DFT results

Formula; Symmetry; Method; Result
LaPdAu2; Cmcm; DFT (r2SCAN); "La 5d projected DOS at the Fermi level (states/eV per La atom) 0.51; La 4f projected DOS at the Fermi level (states/eV per La atom) 0.072; Pd 4d projected DOS at the Fermi level (states/eV per Pd atom) 0.14; Au 5d projected DOS at the Fermi level (states/eV per Au atom) 0.050"
LiCuUTe3; P21/m; r2SCAN+rVV10; "Cu 3d projected DOS at the Fermi level (states/eV per Cu atom) 0.035; U 6d projected DOS at the Fermi level (states/eV per U atom) 0.085; U 5f projected DOS at the Fermi level (states/eV per U atom) 0.98; Te 5s projected DOS at the Fermi level (states/eV per Te atom) 0.004; Te 5p projected DOS at the Fermi level (states/eV per Te atom) 0.082"